HfZrN₂ in Pm
functional: DFT (LDA)
density of states N(E) averaged over approximately E_F ± 0.4 eV: 0.305 states/eV per atom